Simulation summary

Task: estimate the r²SCAN result for a Ga atom (neighbours O at 1.83, 1.85, 1.86 and 1.88 Å; nearest metal Ga at 3.02 Å; 4.72 Å from the defect) at an O vacancy holding one H (charge 0; as H on metal; the missing O was bonded to 2 Ga and 2 Zn; nearest metals Zn at 1.8 Å, Ga at 2.1 Å, Zn at 2.6 Å, Ga at 2.8 Å and Zn at 3.1 Å) in amorphous gallium-zinc oxide (1:1 Ga:Zn) (remark: not checked against measurements; a learned potential made the glass; it may ionize in a larger cell; this method's Ga and In couplings were 30 to 70% too small in two measured radicals; the isotropic part lacks core polarization; this form is never the stable one in HSE06).
Answer: a_iso for ⁶⁹Ga 115 MHz, principal hyperfine parameter Aii(⁶⁹Ga), smallest by absolute value 114 MHz, intermediate-magnitude ⁶⁹Ga A-tensor principal component 114 MHz and principal ⁶⁹Ga hyperfine coupling constant of largest magnitude 119 MHz

Task: estimate the r²SCAN result for a Ga atom (neighbours O at 1.83, 1.85, 1.86 and 1.89 Å; nearest metal In at 3.00 Å; 3.92 Å from the defect) at an O vacancy holding one H (charge 0; as H on metal; the missing O was bonded to 2 In, 1 Ga and 1 Zn; nearest metals Ga at 1.8 Å, Zn at 2.0 Å, In at 2.3 Å, In at 3.6 Å and In at 3.7 Å) in InGaZnO4 (amorphous, quench rate = 270 K/ps) (remark: not checked against measurements; a learned potential made the glass; this method's Ga and In couplings were 30 to 70% too small in two measured radicals; the isotropic part lacks core polarization; this form is never the stable one in HSE06).
Answer: a_iso for ⁶⁹Ga 71.9 MHz, principal hyperfine parameter Aii(⁶⁹Ga), smallest by absolute value 68.8 MHz, intermediate-magnitude ⁶⁹Ga A-tensor principal component 69.7 MHz and principal ⁶⁹Ga hyperfine coupling constant of largest magnitude 77.1 MHz

Q: What does r²SCAN give for a Ga atom (neighbours O at 1.85, 1.86 and 1.89 Å; H at 2.10 Å; nearest metal Ga at 2.70 Å; 1.72 Å from the defect) with the most spin in its sphere at an O vacancy holding one H (charge 0; as H on metal; the missing O was bonded to 3 Ga; nearest metals Ga at 1.6 Å, Ga at 1.7 Å, Ga at 2.3 Å, Ga at 3.3 Å and Ga at 3.4 Å) in amorphous Ga-Zn oxide (Ga:Zn = 5:1) (remark: not checked against measurements; a learned potential made the glass; this method's Ga and In couplings were 30 to 70% too small in two measured radicals; the isotropic part lacks core polarization; this form is never the stable one in HSE06)?
A: The a_iso for ⁶⁹Ga is 2550 MHz, the principal hyperfine parameter Aii(⁶⁹Ga), smallest by absolute value is 2487 MHz, the intermediate-magnitude ⁶⁹Ga A-tensor principal component is 2488 MHz and the principal ⁶⁹Ga hyperfine coupling constant of largest magnitude is 2675 MHz.

Task: estimate the LAK on r2SCAN geometries result for a Ga atom (neighbours O at 1.90, 1.92, 1.97 and 2.07 Å; nearest metal In at 3.11 Å; 1.79 Å from the defect) with the most spin in its sphere at an O vacancy (charge +1; the missing O was bonded to 3 Ga; nearest metals Ga at 1.8 Å, Ga at 2.1 Å, Ga at 3.0 Å, Zn at 3.1 Å and Ga at 3.5 Å) in amorphous mixed oxide of indium, gallium and zinc in the atomic proportions 1:4:1 (remark: not checked against measurements; a learned potential made the glass; the isotropic part lacks core polarization; this form is never the stable one in HSE06).
Answer: a_iso for ⁶⁹Ga 2512 MHz, principal hyperfine parameter Aii(⁶⁹Ga), smallest by absolute value 2442 MHz, intermediate-magnitude ⁶⁹Ga A-tensor principal component 2443 MHz and principal ⁶⁹Ga hyperfine coupling constant of largest magnitude 2650 MHz